DFT results

* HCOOH* → COOH* + H* on Ru(101̄5) with 2.2 trimethylenemethane units per nm² preadsorbed, 1.35 nm² cell, tmm: trimethylenemethane: harmonic transition-state theory on RPBE//rev-vdW-DF2 (remark: the layer has a lower arrangement that the search missed; the barrier may be too high, as the path starts above the reactants' lowest state; counts from the reactant's rearranged layer; the top may be too high, as its layer is in a higher form than the reactant's; the search may have missed a lower arrangement of the layer; any barrier to entering the layer is left out) log10 of the reaction probability per collision from the gas (300 °C, if the layer doesn't block it) -4.5
* dissociation of adsorbed H₂O₂ into adsorbed OOH and H on CO-precovered Mo(110) (12.5 CO per nm²), slab cell with a surface area of 1.12 nm²: harmonic transition-state theory on optB88-vdW//rev-vdW-DF2 (remark: the same calculation in rev-vdW-DF2 missed its lab check on clean surfaces' barriers; the barrier may be far too high, as the path may not begin at the reactant's lowest pose; any barrier to entering the layer is left out; only an estimate, as no saddle converged; may be too fast, as any rise to the separated fragments isn't counted; a reactant or product has no intact minimum) log10 of the reaction probability per collision from the gas (300 °C, if the layer doesn't block it) -4.9
* the reaction Rh(CH2CHCHCH2)(Cp)* → Rh(cyclo[CCHCHCHCH])(CH2CHCHCH2)* + H* on Rh(111) precovered with 7.6 CO per nm², 1.57 nm² cell: harmonic transition-state theory on RPBE//rev-vdW-DF2 (remark: the barrier may be too low, as DFT didn't follow the whole path; may be too fast, as any rise to the separated fragments isn't counted) log10 of the reaction probability per collision from the gas (300 °C, if the layer doesn't block it) -22.8